Cd2Hg2Se3Te (space group Pm); PET-OMAD-S+D3(BJ) (machine-learned potential); atomic volume 29 Å³/atom
RuTeZr (space group F-43m); PET-MAD-S 1.6 (machine-learned potential) (remark: without LO-TO splitting); highest phonon wavenumber at q = 0 (without LO–TO splitting) 211 cm-1